RPBE on r2SCAN geometries gives Hf solute in NiAl in Pm-3m (rich limits set by the pure elements or spontaneous vacancies, ignoring other compounds) (remark: the same calculation in r2SCAN missed its lab check; this route is in doubt) an equilibrium activation energy Q for diffusion via Ni vacancies in the Ni-rich limit, measured from its lowest-energy site of 6.22 eV, a Ni-rich equilibrium activation enthalpy of diffusion via V_Al, with its most stable site as the zero of energy of 2.28 eV, an Al-rich equilibrium activation enthalpy of diffusion via V_Ni, with its most stable site as the zero of energy of 3.10 eV and an equilibrium activation energy Q for diffusion via Al vacancies in the Al-rich limit, measured from its lowest-energy site of 3.32 eV.
optB86b-vdW on r2SCAN geometries predicts that Co solute in NiSi in Pnma (rich limits set by the pure elements or spontaneous vacancies, ignoring other compounds) (remark: the same calculation in r2SCAN missed its lab check) has an equilibrium activation energy Q for diffusion via Ni vacancies in the Ni-rich limit, measured from its lowest-energy site of 4.44 eV and a Si-rich equilibrium activation enthalpy of diffusion via V_Ni, with its most stable site as the zero of energy of 3.46 eV.